Q: What does SevenNet-l3i5 (machine-learned potential) give for AlIn2Ga3As2Sb4 (space group C222) (remark: doubtful: the cell and its end members may not have kept one structure)?
A: The energy of mixing from In3Ga3As2Sb4 and Al3Ga3As2Sb4 in the C222 structure is 5.897 meV/atom.

Q: What does DFT (PBEsol) give for Al2InGa3As2Sb4 (space group C2) (remark: doubtful: the cell and its end members may not have kept one structure)?
A: The energy of mixing from In3Ga3As2Sb4 and Al3Ga3As2Sb4 in the C222 structure is 7.179 meV/atom.